DFT results

At the r2SCAN level, S diffusion along the Σ7 (321)[-111] symmetric tilt grain boundary in fcc Rh (remark: this method missed its lab check) shows a ΔE for moving the solute from its most stable bulk Rh site to the segregation site (negative = downhill) of -1.55 eV.